Computed values

Crystal	Symmetry	System	Theory	Remark	Result
In2CuAg3	No. 6	-	PBEsol+D3(BJ)	-	computed energy gap 0.0 eV
Zn2Ru3Si	No. 65	-	PBEsol	-	near-Fermi-level density of states (DOS, window half-width ≈ 0.2 eV) 0.961 states/eV per atom; polycrystalline shear modulus in the Voigt-Reuss-Hill approximation 87.79 GPa; modulus of elasticity (Hill average) 232.9 GPa; VRH Poisson's ratio 0.327; isotropic aggregate V_P 5.866 km s⁻¹; polycrystalline shear wave velocity 2.977 km s⁻¹
Ti2IrAg	P4/mmm	-	MACE-MPA-0 (machine-learned potential)	-	elastic modulus C11 267.3 GPa; elastic modulus C12 106.9 GPa; elastic modulus C13 135.0 GPa; elastic modulus C33 173.8 GPa; elastic modulus C44 51.05 GPa
RuCaN	No. 131	-	LDA	-	near-Fermi-level density of states (DOS, window half-width ≈ 0.2 eV) 0.538 states/eV per atom
rhombohedral perovskite potassium metaniobate	-	+2% biaxial strain parallel to (0001), zero out-of-plane strain	SevenNet-0+D3(BJ) (machine-learned potential)	-	strain energy E_s 9.509 meV atom⁻¹; average in-plane normal stress (+ tensile, − compressive) 5.381 GPa
antiperovskite PbSr3O	-	(110) biaxial strain, ε = +1%	vdW-DF2	-	lowest optical phonon frequency at Γ (imaginary shown as negative) 55.40 cm⁻¹
LuTeF	R-3m	-	HSE06	without LO-TO splitting	highest optical phonon frequency at Γ 423 cm⁻¹
ordered Cd0.5Hg0.25Zn0.25Te	No. 6	-	rev-vdW-DF2	-	E_mix (ref. Cd3ZnTe4 and Hg3ZnTe4, both Amm2) 1.384 meV atom⁻¹
CoPtO2	No. 166	-	LDA	-	near-Fermi-level density of states (DOS, window half-width ≈ 0.2 eV) 0.201 states/eV per atom; mean carrier speed at the Fermi energy 5.712 10⁵ m/s
Zn6S3Se2Te	P3m1	-0.75% biaxial strain in the (0001) plane	r²SCAN	-	lowest optical phonon frequency at Γ (imaginary shown as negative) 32.30 cm⁻¹
Cu2Co2PtNi	P4/mmm	-	r²SCAN+SOC	-	near-Fermi-level density of states (DOS, window half-width ≈ 0.2 eV) 0.711 states/eV per atom; highest spin magnetic moment among all atomic sites 2.010 μ_B; maximum absolute m_orb over all atomic sites 0.082 μ_B
Ru3Ti	No. 221	-	r²SCAN	-	volume per atom 14 Å³ per atom
ordered Mg0.5Hg0.25Zn0.25Te	No. 115	-	PET-MAD-S 1.6 (machine-learned potential)	-	K_0 39 GPa
GaRhV6	No. 200	-	PBEsol	-	lowest optical phonon frequency at Γ (imaginary shown as negative) 148.4 cm⁻¹; EPC constant λ 0.971; electronic MFP λ_e (T = 300 K) 1.522 nm
PtSe	No. 160	-	TM	doubtful	near-Fermi-level density of states (DOS, window half-width ≈ 0.2 eV) 0.449 states/eV per atom
ordered Cd0.75Zn0.25S0.125Se0.875	No. 156	(0001) biaxial strain, ε = +1.5%	PBEsol	-	volume per atom 27 Å³ per atom